{"formula": "luzonite Cu₃AsS₄", "xc": "r2SCAN", "density of states within about 0.4 eV of the Fermi level [states/eV per atom]": 0.178}